{"formula": "FH4Na5", "sg": "R-3m, #166", "case": "+0.5% (0001) biaxial strain", "xc": "DD-r2SCANH", "calculated band gap [eV]": 6.46}